AgF₆Pb (P-1, triclinic) | DFT-LDA (remark: doubtful: it relaxed to a cell whose proportions differ from the given one's by over 8%) | E_f -1.73 eV/atom
Cu4TiS4 (I-42m) | DFT (PBE) (remark: doubtful: it includes the strain energy of another functional's geometry) | E_f -0.61 eV/atom
C15 CaPd2 (Fd-3m) | PET-OMat-S (machine-learned potential) | E_f -0.71 eV/atom
WMoSiN (Pmm2) | revPBE | E_f -0.10 eV/atom
BaSb₂ (Pa-3, cubic) | DFT (PBE) | E_f -0.25 eV/atom
CsLiTaNbO6 (R3m) | DFT (PBE) (remark: doubtful: it includes the strain energy of another functional's geometry) | E_f -2.41 eV/atom
HfZrO4 (P21/c) | DFT-LDA (remark: doubtful: it includes the strain energy of another functional's geometry) | E_f -3.80 eV/atom
ordered Hf₀.₅Ti₀.₅S₂ (P2/m, monoclinic) | PET-MAD-S 1.6+D3(BJ) (machine-learned potential) | E_f -1.74 eV/atom
Ti4C3N (Pm-3m) | SevenNet-0 (machine-learned potential) | E_f -1.17 eV/atom
O₃PbSb (Pm-3m, cubic) | SevenNet-l3i5 (machine-learned potential) | E_f -1.12 eV/atom
Cd3Al2O6 (R3m) | MACE-MPA-0 (machine-learned potential) | E_f -1.87 eV/atom
CuCdInO3 (P3m1) | WC (remark: doubtful: it includes the strain energy of another functional's geometry) | E_f -0.92 eV/atom
SnCO4 (C2) | DFT-LDA | E_f -1.38 eV/atom
ordered PbS₀.₂Te₀.₈ (I4/mmm, tetragonal) | DFT (PBE) | E_f -0.41 eV/atom
InAlO3 (R3m) | SevenNet-0 (machine-learned potential) | E_f -2.30 eV/atom
K2Na3Br5 (I4/mmm) | PET-MAD-S 1.6 (machine-learned potential) | E_f -1.95 eV/atom
AgGaOS (R3m, rhombohedral) | DFT-LDA (remark: doubtful: it includes the strain energy of another functional's geometry) | E_f -0.75 eV/atom
B₂InN₄Y (Cm, monoclinic) | r2SCAN meta-GGA | E_f -0.57 eV/atom
Nb2MnFe3Si3 (Ima2) | DFT (PBE) | E_f -0.49 eV/atom
BiSr (Cmcm, orthorhombic) | DFT (PBE) | E_f -0.71 eV/atom
CGeO₄ (C2, monoclinic) | DFT-LDA (remark: doubtful: it includes the strain energy of another functional's geometry) | E_f -1.56 eV/atom
O₆SrTi₃ (P4/mmm, tetragonal) | DFT (PBEsol) | E_f -2.80 eV/atom
LiMn₃O₆Rb (C2, monoclinic) | DFT (PBEsol) | E_f -1.70 eV/atom
AgMo (Cmmm, orthorhombic) | DFT (PBE) | E_f 0.50 eV/atom
Al₂O₆SrZr (R32, rhombohedral) | DFT (PBEsol) | E_f -3.11 eV/atom
CuNi (Fdd2, orthorhombic) | DFT (PBEsol) | E_f 0.04 eV/atom
NiAs-type CuSn | MS2 (remark: doubtful: it includes the strain energy of another functional's geometry) | E_f -0.09 eV/atom
Ir₂Mn₅Mo (Amm2, orthorhombic) | MACE-MPA-0 (machine-learned potential) | E_f -0.14 eV/atom
InGaAs2 (R-3m) | vdW-DF-cx | E_f -0.06 eV/atom
ScGa3O6 (Cm) | MACE-MPA-0 (machine-learned potential) | E_f -2.35 eV/atom
LaScO₃ (lanthanum scandium oxide) (I4/mcm, tetragonal) | DFT (PBEsol) (remark: doubtful: it includes the strain energy of another functional's geometry) | E_f -3.69 eV/atom
ordered In₀.₅Sc₀.₅Y₂N₃ (P-6m2, hexagonal) | MACE-MPA-0 (machine-learned potential) | E_f -1.35 eV/atom